Computed values

Calculations on CHF3 adsorbed on chlorinated monoclinic HfO2(-111), with 2.3 terminal Cl and 6.9 bridging Cl per nm² (coverage 0.76 per nm², intact) with r2SCAN+rVV10 yield a net charge of the adsorbed species by Bader partitioning of -0.02 e and a vacuum energy level shift on adsorption of -0.02 eV.
Calculations on the etch step (*O)2SiF2 + HF(g) + NH3(g) → (*O)SiF3 + *OH + NH3(g) (HF breaking the Si-O back bond, with NH3 as the proton's relay) on F/SiO₂(0001) (α-quartz, F coverage 9.7 nm⁻²) (1.44 nm² cell) with RPBE//r2SCAN+rVV10 (remark: r2SCAN+rVV10 missed its lab check on barriers; a barrierless path may exist; a better way to the gas may need less; a higher saddle may lie on the way; the saddle covers only a later part of the step) yield an effective activation energy E_a,eff (largest rise from any state to any subsequent state, desorption included) of 0.29 eV.
With PBEsol on HSE06 geometries, we obtain for a F–C defect pair (FO–CAl) in alpha-alumina (charge +1, spin 1/2, about C1 symmetry, nucleus: Al with 6 O at 1.77 to 2.15 Å, 3.12 Å from the atom with the most spin) a quadrupole coupling constant C_Q(²⁷Al) of 7.31 MHz and a net spin within the atom's Voronoi cell of 0.009 electrons.
Calculations on an In atom (bonded to 7 O; 3.92 Å from the defect) at interstitial H (charge -1; as H on metal; nearest metals In at 1.8 Å, In at 1.9 Å, In at 2.9 Å, In at 3.0 Å and Ga at 3.7 Å) in a-InGaO (In:Ga = 2:1) with DFT-r2SCAN (remark: such values missed their lab check, which had only other elements; a learned potential made the glass; usually not the lowest form at this charge) yield a QCC C_Q for In-115 of -266 MHz and a η (EFG) of 0.78.
Calculations on the removal of one surface atom as GaCl3(g) on Cl-for-OH exchanged GaN(10-10) at 6.1 per nm², with one OH on each top Ga and one H on each top N before the exchange (0.99 nm² cell) with r2SCAN+rVV10 (remark: not checked against measurements; an upper bound) yield a lowest removal energy found among the sites, with any ligands supplied by the surface of 6.16 eV.
Calculations on the recoil ejection of SiF2(NH2)(NH3) from the surface of rearranged form of amorphous Si3N4 with NH2 and NH, then modified (added HF: 6.9 per nm²) (kick along the outward normal to the group fragment of 1 Si, 2 F, 2 N and 5 H as a whole, which has 1 Si-N bond to the surface and whose Si lies 1.24 Å below the highest atom, 1.16 nm² cell at 0 K, one trajectory after a recoil of 7.98 eV, the departing fragment being the kicked atoms with any ligands that hung on them, less any that have broken away) with r2SCAN molecular dynamics (remark: may be off, as the trajectory didn't conserve energy well; a learned potential made the glass) yield a surface-normal kinetic energy of the escaping fragment at 379.7 fs of 0.06 eV.
With DFT (LDA), we obtain for an α-In₂Se₃-type monolayer of AlInSSe₂ with Se-Al-S-In-Se stacking from the bottom (the polar form is the one with its fourfold metal below, in a form with sixfold metals and the middle anion centred (AbCaB), on the polar form's lattice) (remark: not checked against measurements) an energy difference ΔE with respect to the polar phase of 343.97 meV per 5-atom cell.
With transition-state theory on HSE06-D3(BJ)//r2SCAN+rVV10, we obtain for the reaction SiCl3CH3(g) → SiCl2CH3* + Cl* (dissociative adsorption; SiCl2CH3 goes to the C atom and Cl to the Si atom) at two bonded surface atoms (bare Si and bare C) on otherwise hydrogen-covered (11-20) face of 4H-SiC (1.07 nm² cell) (remark: r2SCAN+rVV10 missed its lab check on barriers) a log10 of the gas-surface reaction rate per available site (s⁻¹) at a reactant partial pressure of 1 Torr and 1100 °C of 1.6, a log10 of the gas-surface reaction rate per available site (s⁻¹) at a reactant partial pressure of 1 Torr and 1350 °C of 1.5, a log10 of the gas-surface reaction rate per available site (s⁻¹) at a reactant partial pressure of 1 Torr and 1600 °C of 1.5, a log10(k/s⁻¹) from the adsorbed state at 1100 °C of 9.8, a log10(k/s⁻¹) from the adsorbed state at 1350 °C of 10.1 and a log10(k/s⁻¹) from the adsorbed state at 1600 °C of 10.3.
Calculations on an ordered monolayer of the thiol C12H26S (R-SH → RS* + ½ H2, R = dodecyl) on bare Pd(111) (5.09 molecules per nm², 1 per cell) with optB88-vdW on rev-vdW-DF2 geometries (remark: not checked against measurements; r2SCAN+rVV10's magnetism here may be an artefact; noisy by about 0.05 eV) yield a work function of the bare surface of 5.59 eV.
Calculations on the aqueous cleavage of the Ge-Si bond of GeH2-Si on an edge of a ten-atom cage cut from silicon and capped with H, as on a (100) face, with Si elsewhere (a cluster model of SiGe) by water (3 further explicit waters, in pure water, direct path with no adduct) with PBE0-D3(BJ)/SMD//B3LYP-D4 (remark: this method missed its lab check; in ωB97M-V/SMD it lies below a neighboring minimum, so is no barrier from that side) yield a Gibbs free energy of the second transition state (H transfer) relative to the separated reactants at 25 °C of 155.2 kJ mol⁻¹.
Calculations on Mn diffusion along the Σ13 (431)[-111] symmetric tilt grain boundary in fcc Cu with DFT-PBEsol (remark: the same calculation in r2SCAN missed its lab check) yield a Mn–V pair migration energy along [-111] (Cu sites) of 1.44 eV and a Mn–V pair migration energy along [2-57] (Cu sites) of 1.44 eV.
With HSE06 ΔSCF on r2SCAN+rVV10 geometries, we obtain for a surface O atom (bonded to 2 Zr, and to W of the adsorbate; 0.2 Å above the adsorbate-free surface's top heavy atom) beside reacted WCl6 (split into Cl5W (on O and Zr) and Cl (on Zr)) on bare monoclinic ZrO2(-111) (coverage 0.75 per nm²) (remark: its lab check passed, but had no case like this; other products may be lower; less sure, as electrons probably drifted into a level that the hole pulls down) an E_B(O 1s) (adsorbate-free surface E_vac = 0, calibrated to one experimental line) of 537.05 eV and a ΔBE(O 1s) vs. the substrate peak of 1.88 eV.